According to DFT (r2SCAN), the Rh(111) (fcc)/NiAl(110) (CsCl-type) contact (listed from the bottom up, matched at 13:7 surface cells, strained by up to 0.8%, close-packed rows parallel) (remark: an idealized interface) has a Bader charge per area on the lower Rh (positive = electron loss) of -6.7 e/nm² and a net Bader charge per unit area on the top NiAl of 6.7 e/nm².